{"compound": "ordered In₀.₂Ga₀.₈N", "space_group": "No. 82", "method": "r2SCAN", "ΔE_f [eV/atom]": -0.48}
{"compound": "NbZrS2Te2", "space_group": "P-6m2", "method": "optB88-vdW", "ΔE_f [eV/atom]": -0.95}
{"compound": "Ce₂NAs", "space_group": "No. 156", "method": "PBEsol", "ΔE_f [eV/atom]": -0.87}
{"compound": "PbGeO₂", "space_group": "No. 36", "method": "MACE-MPA-0 (machine-learned potential)", "ΔE_f [eV/atom]": -1.20}
{"compound": "HfWO₄", "space_group": "No. 4", "method": "PBE", "ΔE_f [eV/atom]": -2.52}
{"compound": "SnSi5C2Ge4", "space_group": "Pm", "method": "optB88-vdW", "ΔE_f [eV/atom]": 0.30}
{"compound": "ordered Hf₀.₂₅Ti₀.₇₅Si", "space_group": "No. 31", "system": "ordering with Pmn21 symmetry, 40% of pairs unlike", "method": "r2SCAN", "ΔE_f [eV/atom]": -0.80}
{"compound": "CaCdO₂", "space_group": "No. 123", "method": "r2SCAN+rVV10", "remark": "doubtful: it includes the strain energy of another functional's geometry", "ΔE_f [eV/atom]": -1.95}
{"compound": "Sc₃RhCo₂Sn₃", "space_group": "No. 189", "method": "PBE", "ΔE_f [eV/atom]": -0.58}
{"compound": "MgHg3Zn4S8", "space_group": "Pm", "method": "PBEsol", "ΔE_f [eV/atom]": -0.62}
{"compound": "ScGaAl₂S₆", "space_group": "No. 146", "method": "PBEsol", "ΔE_f [eV/atom]": -1.14}
{"compound": "Bi₃Se₂S", "space_group": "No. 164", "method": "PBEsol", "ΔE_f [eV/atom]": -0.20}